Computed values

cubic Y2CoTiO6 (Fm-3m), keeping the La2CoTiO6 lattice | rev-vdW-DF2+U | total density of states (TDOS) at EF: 0.249 states/eV per atom | near-EF spin polarization: 85.98 % | largest atomic spin magnetic moment: 0.821 μB
CaF2-type NiSi2 | DFT (PBEsol) | total density of states (TDOS) at EF: 0.296 states/eV per atom | average electron speed at the Fermi level: 6.649 10⁵ m/s
ZrC (P63/mmc) | DFT (PBE) | total density of states (TDOS) at EF: 0.149 states/eV per atom | average electron speed at the Fermi level: 6.611 10⁵ m/s
Ti3Zn (Pm-3m) | WC | total density of states (TDOS) at EF: 0.954 states/eV per atom | average electron speed at the Fermi level: 2.000 10⁵ m/s
Y2MnNiPb2 (P-4m2) | RPBE | total density of states (TDOS) at EF: 0.510 states/eV per atom | near-EF spin polarization: -32.95 % | largest atomic spin magnetic moment: 3.823 μB
cubic SrNbO3, +2.4% (001) biaxial strain, out-of-plane dimension fixed | WC (remark: doubtful: the k-mesh, or the interpolation on it, may be too coarse) | total density of states (TDOS) at EF: 0.268 states/eV per atom
tetragonal MgNiTe2 (P-4m2) | r2SCAN meta-GGA | total density of states (TDOS) at EF: 0.766 states/eV per atom | average electron speed at the Fermi level: 4.028 10⁵ m/s
rhombohedral Bi2RuFeO6 (R3), +2% (0001) biaxial strain | DFT (PBEsol) | total density of states (TDOS) at EF: 0.569 states/eV per atom | largest atomic spin magnetic moment: 3.610 μB | E_strained − E_unstrained: 7.195 meV per atom | mean in-plane stress (negative in compression): 4.962 GPa
rhombohedral Mg2Pb2As3P (R3m) | PW91 | total density of states (TDOS) at EF: 0.092 states/eV per atom
simple cubic Ge (Pm-3m) | DFT (PBEsol) | total density of states (TDOS) at EF: 0.488 states/eV per atom | elastic stiffness constant C44: 10.86 GPa
rhombohedral InBP2 (R3m), at p = 4.5 GPa | AM05 | total density of states (TDOS) at EF: 0.153 states/eV per atom | average electron speed at the Fermi level: 4.615 10⁵ m/s
hexagonal ZnSiN2 (P-6m2) | PBE+D3(BJ) | total density of states (TDOS) at EF: 0.267 states/eV per atom | average electron speed at the Fermi level: 5.273 10⁵ m/s
orthorhombic NbGe2 (Fddd) | DFT (PBEsol) | total density of states (TDOS) at EF: 0.437 states/eV per atom
4H-Cu (P63/mmc), +1.5% uniaxial strain along [11-20], other dimensions held | DFT-LDA | total density of states (TDOS) at EF: 0.302 states/eV per atom | average electron speed at the Fermi level: 9.837 10⁵ m/s | E_strained − E_unstrained: 1.884 meV per atom | applied uniaxial stress (σ > 0 for tension): 3.765 GPa
monoclinic CdCu3O4 (Pm), +3.6% (001) biaxial strain, out-of-plane dimension fixed | r2SCAN meta-GGA | total density of states (TDOS) at EF: 0.667 states/eV per atom
BiVSe4 (P-6m2) | DFT-LDA | total density of states (TDOS) at EF: 0.726 states/eV per atom | near-EF spin polarization: -34.33 % | largest atomic spin magnetic moment: 0.776 μB
tetragonal La2MnFeO6 (P4/mmm), at p = 5 GPa | DFT (PBEsol) | total density of states (TDOS) at EF: 0.279 states/eV per atom | near-EF spin polarization: -37.29 %
anti-NiAs-type NbN, atoms initially in the NiAs-type arrangement | DFT (PBEsol) | total density of states (TDOS) at EF: 0.315 states/eV per atom | average electron speed at the Fermi level: 4.354 10⁵ m/s
ZnFeO2 (P4/mmm) | DFT-LDA | total density of states (TDOS) at EF: 0.556 states/eV per atom | average electron speed at the Fermi level: 2.281 10⁵ m/s | near-EF spin polarization: -97.29 % | largest atomic spin magnetic moment: 3.704 μB
rhombohedral FeIr3Sn4 (R3), +2.4% (0001) biaxial strain | DFT (PBEsol) (remark: not the ground state) | total density of states (TDOS) at EF: 0.561 states/eV per atom | near-EF spin polarization: -54.85 % | largest atomic spin magnetic moment: 1.778 μB | E_strained − E_unstrained: 4.871 meV per atom | mean in-plane stress (negative in compression): 1.960 GPa
orthorhombic VNiCu (Imm2), [001] axis strained uniaxially by +1.5% | DFT-LDA | total density of states (TDOS) at EF: 0.671 states/eV per atom | average electron speed at the Fermi level: 3.531 10⁵ m/s | E_strained − E_unstrained: 2.166 meV per atom | applied uniaxial stress (σ > 0 for tension): 4.042 GPa
rock-salt TiC (Fm-3m) | optB86b-vdW | total density of states (TDOS) at EF: 0.153 states/eV per atom | average electron speed at the Fermi level: 5.623 10⁵ m/s
Pt | DFT (PBEsol) | total density of states (TDOS) at EF: 1.951 states/eV per atom | average electron speed at the Fermi level: 4.260 10⁵ m/s
tetragonal Mn2FePd (P4/mmm), keeping the Mn2FeNi lattice | DFT (PBE) | total density of states (TDOS) at EF: 1.014 states/eV per atom | average electron speed at the Fermi level: 2.709 10⁵ m/s | near-EF spin polarization: 18.27 % | largest atomic spin magnetic moment: 2.777 μB
hexagonal VNbN2 (P-6m2), +1% (11-20) biaxial strain | DFT (PBE) | total density of states (TDOS) at EF: 0.302 states/eV per atom | average electron speed at the Fermi level: 3.056 10⁵ m/s | E_strained − E_unstrained: 3.811 meV per atom | mean in-plane stress (negative in compression): 6.397 GPa
rock-salt VC (Fm-3m) | DFT-LDA | total density of states (TDOS) at EF: 0.531 states/eV per atom | average electron speed at the Fermi level: 4.875 10⁵ m/s
Heusler MgNi2In (Fm-3m) | r2SCAN meta-GGA | total density of states (TDOS) at EF: 0.590 states/eV per atom | average electron speed at the Fermi level: 5.998 10⁵ m/s
orthorhombic Pt2Fe3 (Immm) | LDA (VWN) | total density of states (TDOS) at EF: 0.959 states/eV per atom | near-EF spin polarization: -52.23 % | largest atomic spin magnetic moment: 2.806 μB
orthorhombic Ta2AlNi (Pmm2), at p = 8 GPa | DFT (PBEsol) | total density of states (TDOS) at EF: 0.823 states/eV per atom | average electron speed at the Fermi level: 2.590 10⁵ m/s
monoclinic Pd3Cd3Bi2 (Pm) | AM05 | total density of states (TDOS) at EF: 0.442 states/eV per atom
trigonal SnReS3Se (P3m1) | rVV10 | total density of states (TDOS) at EF: 0.401 states/eV per atom | near-EF spin polarization: 73.29 % | largest atomic spin magnetic moment: 0.833 μB
trigonal Sn4CuAu3 (P-3m1), -1% (0001) biaxial strain | DFT (PBE) | total density of states (TDOS) at EF: 0.348 states/eV per atom | E_strained − E_unstrained: 2.212 meV per atom | mean in-plane stress (negative in compression): -1.422 GPa